Calculations on interfacial C in the Ir(111)/Al<sub>2</sub>O<sub>3</sub>(0001) coincidence interface (alpha polymorph of Al<sub>2</sub>O<sub>3</sub>, Al-terminated) (preferred site, area per solute 0.77 nm², surface cell ratio 3:1, relative rotation 30°, residual Al<sub>2</sub>O<sub>3</sub> strain -1.1% / -1.1%) with r²SCAN (remark: an idealized interface, with no sites tried inside the Al2O3) yield a shortest C-Ir distance from the solute of 1.83 angstrom, a Bader charge of the carbon solute of -0.47 e and a Voronoi cell volume of the C solute of 10.1 Å^3.
Calculations on carbon at the Σ9 (221)[1-10] symmetric tilt grain boundary in fcc iridium (preferred segregation site, areal solute density 1/0.89 nm⁻²) with r²SCAN yield a shortest C-Ir distance from the solute of 2.01 angstrom, a Bader charge of the carbon solute of -0.55 e and a Voronoi cell volume of the C solute of 10.9 Å^3.